| formula | symmetry | method | modulus of the nickel nuclear quadrupole coupling e²Qq/h [MHz] | position of the highest-frequency peak in the nickel NQR spectrum [MHz] | zz component of the C electric-field-gradient tensor in its principal axis system [×10²¹ V/m²] | EFG asymmetry (C) | zz component of the N electric-field-gradient tensor in its principal axis system [×10²¹ V/m²] | EFG asymmetry (N) |
|---|---|---|---|---|---|---|---|---|
| tetragonal NiLaCN | P4/nmm | r²SCAN | 9.66 | 4.83 | -1.03 | 0.00 | 2.04 | 0.00 |